Computed values

Crystal & Space group & Theory & Density [g/cm³] \\
\hline
WSrBa2O6 & #14 & PBEsol & 6.86 \\